Simulation summary

Formula	Symmetry	System	Method	Calculated band gap E<sub>g</sub> [eV]	experiment
Zr-Zn-Ga compound ZrZn<sub>2</sub>Ga	No. 123	-	DFT-PBE	0.0	-
SnGe<sub>2</sub>SeTe<sub>2</sub>	No. 156	-	HSE06@PBE	0.5	-
GeTe	-	sheet	LAK	0.4	-
Sn5Si6	C2/c	at 4 GPa	DFT-PBE	0.0	-
Cd<sub>4</sub>S<sub>3</sub>Se	No. 38	-1.5% uniaxial strain along [010]	DFT-PBE	0.8	-
GaAlAs2	R3m	-2.4% biaxial strain in the (0001) plane	GW (G0W0@PBE)	1.7	-
Zn<sub>3</sub>O<sub>2</sub>S	No. 44	at 3 GPa	DFT (LDA)	0.7	-
InGa<sub>2</sub>B<sub>2</sub>P<sub>5</sub>	No. 119	-	HSE03	1.0	-
InGaP2	P3m1	+0.8% biaxial strain in the (0001) plane	DFT-PBE	0.4	InGaP2 (phase not stated): band gap = 1.83 eV (p-type)
Na4Mg2SeS3	Fmm2	+4.5% uniaxial strain along [010]	PBE0@PBE	4.2	-
PbZn<sub>5</sub>SeTe<sub>5</sub>	No. 156	-	HSE06@PBE	0.9	-
Pb2ZrHfO6	P4mm	-	DFT-HSE06	3.3	-